{"compound": "mercury manganese fluoride (Hg2MnF6)", "space_group": "C2/c", "method": "r2SCAN+U+rVV10", "net magnetic moment [μB per atom]": 0.00}